We ran TASK on O-site C near the a-HfO2/a-InGa3Zn2O8 interface (at a depth of 0.1 Å in amorphous HfO2 from interface 1) (remark: one site in one model; a metastable level in HSE06; the same calculation in HSE06 missed its lab check) and found that its transition level above valence band of amorphous InGa3Zn2O8 (-1/-2) is 2.26 eV.
When V_O with added N near the a-Al2O3/a-InGa3Zn2O8 interface (at a depth of 5.2 Å in amorphous Al2O3 from interface 1) is calculated with HSE06 (remark: one site in one model; a metastable level; the defect moves or rebonds away from this site; includes a wider rearrangement of the stack; this method missed its lab check), the transition level above valence band of amorphous InGa3Zn2O8 (+5/+4) is 2.14 eV.